Calculated properties

With optB88-vdW//rev-vdW-DF2, we obtain for the reaction NH* + O* → OH* + N* on Ru(10-11) (remark: the same calculation in rev-vdW-DF2 missed its lab check) an energy barrier measured from the isolated adsorbed reactants of 1.43 eV.
Calculations on the step from cyclo[CCHCHCHCH]* and O* (initial state) to cyclo[CCCHCHCH]* and OH* (final state) on the Mo(110) facet with optB88-vdW//rev-vdW-DF2 (remark: the same calculation in rev-vdW-DF2 missed its lab check) yield an energy barrier measured from the isolated adsorbed reactants of 1.26 eV.